Simulation summary

| Formula | Case | Theory | Remark | Number of contacts from film O to electrode Pd, normalized by interface area [per nm²] | Length of the shortest contact between oxygen in the film and palladium in the electrode [angstrom] | Average length of interfacial contacts between O atoms of the film and Pd atoms of the electrode [angstrom] | Number of contacts from film Pb to electrode Pd, normalized by interface area [per nm²] | Length of the shortest contact between lead in the film and palladium in the electrode [angstrom] | Average length of interfacial contacts between Pb atoms of the film and Pd atoms of the electrode [angstrom] |
|---|---|---|---|---|---|---|---|---|---|
| shorted PbTiO3-based FeCAP (P4mm phase, (001) orientation) with Pd(001) electrodes | 16 cation planes thick, ending in TiO2 below and PbO above, fcc Pd strained to fit the film, abrupt single-domain model, polarized away from the top interface, at the interface that the polarization points away from | r²SCAN+rVV10 | not checked against measurements | 6.6 | 2.07 | 2.07 | 6.6 | 2.69 | 2.69 |